DFT results

According to ωB97M-V/C-PCM//B3LYP-D4, the aqueous cleavage of the Si-O bond of Si(OSiH3)3-OH (a cluster model of SiO2) by H2F3⁻ (3 further explicit waters, etchant at 1 mol/L, associative path) (remark: this method missed its lab check) has a Gibbs free energy barrier at 25 °C (largest rise from the reactants or any preceding minimum) of 59.0 kJ mol⁻¹ and a log10 of the Eyring rate constant per bond (s⁻¹) at 25 °C and 1 M etchant of 2.5. At the RPBE//r²SCAN+rVV10 level, the ligand transfer F* + AlCl(CH3)2 → Cl* + AlF(CH3)2, which hands Cl to a top Hf atom (originally bonded to 6 F) on HfF₄ in the amorphous phase (1.39 nm² cell) (remark: not checked against measurements; one site of one small amorphous model) shows an energy change of reaction, separated reactants to products after desorption of 0.12 eV, a reaction energy before product desorption, relative to the separated reactants of -0.24 eV and a desorption energy of the product molecule of 0.36 eV. At the PBEsol level, Cr replacing Mo (Cr_Mo) in C11b molybdenum disilicide (remark: not checked against measurements) shows a relaxation volume ΔV_rel of -4.3 Å^3, a rate of change of formation energy with (001) in-plane biaxial tensile strain of 89 meV/% and a dE_f/dε (uniaxial stress ∥ [100], tensile ε > 0) of 33 meV/%. According to r²SCAN + SOC + Boltzmann transport with a constant mean free path, Rh₂Ga₉ intermetallic [P2₁/c] (r2SCAN structure, axes b < a < c) (remark: not checked against measurements) has a three-axis average of the transverse orbital MR at a field-mean free path product of 100 T nm of 3.9 %, a three-axis average of the transverse orbital MR at a field-mean free path product of 1000 T nm of 78 %, an orbital Δρ/ρ (B ∥ I, three-axis average, Bℓ = 100 T nm) of 1.6 % and an orbital Δρ/ρ (B ∥ I, three-axis average, Bℓ = 1000 T nm) of 24 %. At the LC-ωPBE-D3(BJ)/SMD//B3LYP-D4 level, the aqueous cleavage of the Hf-O bond of Hf(OH)3-OTi(OH)3 (a cluster model of doped or mixed HfO2) by H2O2 (keeping its O-O bond) (3 further explicit waters, etchant at 1 mol/L, a path on which the metal first binds the new group) (remark: this method missed its lab check; the metal has fewer neighbors than in many solids, so may react far more easily than its film; the metal may hold too few waters; ωB97M-V's barriers on metals are below measured ones; forms with a further bridge, which can be much lower, were left out) shows an effective activation Gibbs energy at 25 °C (maximum rise above the lowest preceding minimum, reactants and off-path minima included) of 69.1 kJ mol⁻¹ and a log10 of the Eyring rate constant per bond (s⁻¹) at 25 °C and 1 M etchant of 0.7. According to r²SCAN with semicore states, an O atom (bonded to 2 In, 1 Ga and 1 Zn at 1.88 to 2.34 Å) in amorphous In-Ga-Zn oxide (In:Ga:Zn = 2:1:2) (defect-free, quenched sample 2) (remark: such values missed their lab check; a learned potential made the glass) has a nuclear quadrupole coupling constant C_Q of ¹⁷O of 1.71 MHz. According to ωB97M-V without VV10//ωB97X-D3(BJ), gaseous HfCl3(NEtMe) (name: trichloro(ethylmethylamido)hafnium) (remark: not checked against measurements) has a mean electronic polarisability at zero frequency of 18.9 Å^3. According to rev-vdW-DF2, the band of the antisymmetric N-H stretch of hydrogen-bonded NH3 bonded to Al (3 modes per cell) on AlN(0001), with NH2 on three in four of the top Al atoms and NH3 on the rest (1.0 nm² cell) (remark: the slab has an unscreened polarization field) has a harmonic vibrational frequency (intensity-weighted average) of 3196 cm-1. According to rev-vdW-DF2 with HSE06 band edges, Ga on Nb's site in ferroelectric LiNbO3 [R3c] (with the pure elements as reservoirs) (remark: not checked against measurements) has an E_form (EF at midgap) of 5.41 eV and a preferred defect charge q with the electron chemical potential at mid-gap of -2 e. According to ωB97M-V//r²SCAN+rVV10, the reaction O-H* + MoO2(acac)2 → O-MoO(OH)(acac)2* (MoO2(acac)2 = bis(acetylacetonato)dioxomolybdenum) on amorphous TiO2 with 4.1 OH per nm² (1.46 nm² cell) (remark: r2SCAN+rVV10 missed its lab check on barriers; a higher saddle may lie on the way; a lower path may exist; one patch of a glass that a learned potential made) has a ΔE‡ relative to the separated reactants of -0.25 eV. According to r²SCAN, an O atom (bonded to 2 In and 2 Zn; 2.96 Å from the defect) at interstitial H (charge -1; as a hydroxyl; nearest metals Zn at 2.2 Å, Zn at 2.4 Å, In at 2.6 Å, In at 2.6 Å and In at 2.7 Å) in amorphous InZnO_x (In/Zn = 1/1) (remark: such values missed their lab check; a learned potential made the glass; metals trap two of the electrons, and in HSE06 such forms are almost never as stable as charge +1; includes a lasting rearrangement of the glass) has a nuclear quadrupole coupling constant C_Q of ¹⁷O of 2.33 MHz and a ηQ of 0.55. According to CCSD(T)//ωB97X-D3(BJ), the reaction SF₄Br(g) + e⁻ → SF₃Br⁺(g) + F(g) + 2e⁻ (remark: not checked against measurements; a species has a lower, rearranged form; the neutral has a lower form) has a reaction threshold energy from thermochemistry at 0 K of 11.07 eV.